DFT results

monoclinic HfZrSn₂S₈ (space group P2/m), neutral Cuᵢ, 24-site supercell, all Δμ = 0 relative to the elemental phases
functional: MS2
remark: doubtful: it includes the strain energy of another functional's geometry
formation energy: -0.2 eV

rhombohedral Ba₃Cu₃Si₂ (space group R-3m), neutral Va_Ba (18-fold site), 32-site supercell, all Δμ = 0 relative to the elemental phases
functional: r2SCAN
formation energy: 0.6 eV

monoclinic In₆Ga₂As₇Sb (space group Cm), neutral Sb_In (site 3 of 6), 48-site supercell, all Δμ = 0 relative to the elemental phases
functional: HSE06
remark: doubtful: it includes the strain energy of another functional's geometry
formation energy: 2.2 eV

ordered Sb₂Se₀.₅Te₂.₅, neutral Va_Sb (next to 2 Se and 4 Te) in a sheet, 20-site supercell, all Δμ = 0 relative to the elemental phases
functional: r²SCAN+rVV10
remark: doubtful: it includes the strain energy of another functional's geometry
formation energy: 1.8 eV

Pb5S2Se3 (space group C2/m), neutral Cu interstitial, 30-atom cell, from the pure elements
functional: PET-OMAD-S (machine-learned potential)
formation energy: 0.8 eV

orthorhombic VRuCoPt (space group Pmmm), neutral Ru_V, 32-site supercell, all Δμ = 0 relative to the elemental phases
functional: r2SCAN
formation energy: 2.2 eV

orthorhombic MoSSe (space group Pmma), neutral Va_Se, 24-site supercell, all Δμ = 0 relative to the elemental phases
functional: HSE06+D3(BJ)
remark: doubtful: it includes the strain energy of another functional's geometry
formation energy: 3.8 eV

trigonal Hf₂Sn₂S₃Se₅ (space group P3m1), neutral Hfᵢ, 36-site supercell, all Δμ = 0 relative to the elemental phases
functional: rev-vdW-DF2
formation energy: -2.4 eV